DFT results

According to hybrid DFT (HSE06), Sc2HfIr2 (P-3m1) has a theoretical VBM–CBM gap of 0.0 eV.
According to vdW-DF3-opt1, the (100) surface of Ag2SnS2Se (Cmc21) (12.2 Å film) has a theoretical VBM–CBM gap of 0.8 eV.
At the hybrid DFT (HSE06) level, a (001)-oriented slab of NiAu (t ≈ 14 Å, outermost Au atoms replaced with Cu) shows a theoretical VBM–CBM gap of 0.0 eV.
At the hybrid DFT (HSE06) level, a CaMnRhP2(100) slab (I-4m2) (7.9 Å thick film) shows a theoretical VBM–CBM gap of 0.0 eV.
At the hybrid DFT (HSE06) level, a LaYAg2(110) slab (Fm-3m) (5.2 Å thick film) shows a theoretical VBM–CBM gap of 0.0 eV.
At the HSEsol level, a CsAgCl2(100) slab (P4/nmm) (5.0 Å thick film) shows a theoretical VBM–CBM gap of 4.2 eV. In the lab, CsAgCl2 (Cmcm) shows an optical gap of 4.38 eV (powder, indirect, microcrystals grown with NaCl additive (Na/Ag = 0.5), Tauc plot).
At the rVV10 level, B2 ScIr shows a theoretical VBM–CBM gap of 0.0 eV.
According to hybrid DFT (HSE06), a Mg3Pt7(100) slab (C2/m) (6.9 Å thick film) has a theoretical VBM–CBM gap of 0.0 eV.